Simulation summary

At the r2SCAN level, a Zn atom (bonded to 4 O; 4.00 Å from the defect) at an O vacancy (charge 0; the missing O was bonded to 2 In and 1 Ga; nearest metals Ga at 1.2 Å, In at 1.8 Å, In at 2.6 Å, Ga at 3.3 Å and Zn at 3.6 Å) in amorphous InGaZnO4 of low density (5.53 g/cm³) (remark: such values missed their lab check; a learned potential made the glass) shows a C_Q(⁶⁷Zn) of 35.4 MHz and an EFG tensor asymmetry of 0.80.